Computed values

Formula; System; Functional; Remark; Initial-state O 1s binding-energy shift (relative to its element's mean in the defect-free film) [eV]; Initial-state O 1s binding-energy shift (relative to the same atom without the defect) [eV]
amorphous InGaZnO4 generated with a cooling rate of 270 K/ps; "O atom (bonded to 3 In and 1 Zn; 2.56 Å from the defect) at an O vacancy (charge 0; the missing O was bonded to 1 In, 1 Ga and 2 Zn; nearest metals Zn at 1.7 Å, Zn at 1.7 Å, Ga at 1.7 Å, In at 2.4 Å and In at 3.4 Å)"; DFT-r2SCAN; "not checked against measurements; a learned potential made the glass; includes a lasting rearrangement of the glass; with the core hole its sign may differ"; 0.03; -0.19